DFT results

[GFN1-xTB (tight binding)] PbSi₄C₅ (P3m1): hole mass (harmonic mean over directions) = 1.562 m_e
[DFT (LDA)] CsRb₃Se₆ (Cm), -4.5% biaxial strain in the (001) plane, other dimensions held: hole mass (harmonic mean over directions) = 0.992 m_e
[DFT-PBE] InGaB₂N₄ (P3m1): hole mass (harmonic mean over directions) = 0.700 m_e
[mBJ] MgZnGe₂O₆ (R3): hole mass (harmonic mean over directions) = 2.268 m_e
[DFT-r2SCAN] Mg4Bi2BrCl (P2/m) (remark: doubtful: the cells may differ in a second way, such as a distortion that only some of them made, so their differences needn't come from the stated change): hole mass (harmonic mean over directions) = 0.169 m_e
[DFT (LDA)] zinc-blende GeC (F-43m), +2% biaxial strain in the (001) plane: hole mass (harmonic mean over directions) = 0.341 m_e, energy relative to the unstrained cell = 10.64 meV/atom, mean in-plane stress, positive in tension = 7.003 GPa
[DFT-r2SCAN] strontium metaniobate (SrNb₂O₆) (P4/mmm), +2.25% biaxial strain in the (001) plane (remark: doubtful): hole mass (harmonic mean over directions) = 1.525 m_e
[DFT-r2SCAN] HgZn₅Se₆ (Pm), +2% biaxial strain in the (001) plane, other dimensions held: hole mass (harmonic mean over directions) = 0.254 m_e, energy relative to the unstrained cell = 8.058 meV/atom, mean in-plane stress, positive in tension = 2.730 GPa